Within r2SCAN+rVV10, Rb3Sc8S12 in P2/m, #10 is found to have a net moment of 0.00 μB per atom.
Within r2SCAN+D4, As4S4 in C2/c, #15 is found to have a net moment of 0.00 μB per atom.
Within DFT-PBEsol, Ti9VB2Sb6 in P312 is found to have a net moment of 0.00 μB per atom.
Within r2SCAN+rVV10, CaLaAsTe in F-43m, #216 is found to have a net moment of 0.00 μB per atom.
Ru3B2 in P6_3/mmc, #194 was studied in DFT-r2SCAN, where its net moment equals 0.00 μB per atom.
HgBe4Te5 in C2 was studied in DFT-r2SCAN, where its net moment equals 0.00 μB per atom.
Li2GaAlO4 in Imma, #74 was studied in DFT-r2SCAN, where its net moment equals 0.00 μB per atom.
Within DFT-PBEsol, Nb2CuZn2Al in C2/m, #12 is found to have a net moment of 0.00 μB per atom.